Computed values

The (001) surface of ThNCl in P4/nmm was studied in r2SCAN+rVV10, where its ionization energy equals 6.01 eV. Within DFT (r2SCAN), Ni4GeSi in Pmn21 is found to have a theoretical density of 8.35 g/cm^3, a decomposition energy (negative if stable) of 18 meV per atom, an atomization energy per atom of 4.91 eV/atom and a density of states at the Fermi level of 0.48 per eV per atom. Within r2SCAN+rVV10, the (11-1) surface of KCu(OH)2 in P21/c (remark: perhaps lowered by a distortion) is found to have a surface energy of 0.25 J/m2. Cs₂CaBr₆ in P2/m was studied in r2SCAN+rVV10, where its formation energy per atom equals -1.71 eV/atom.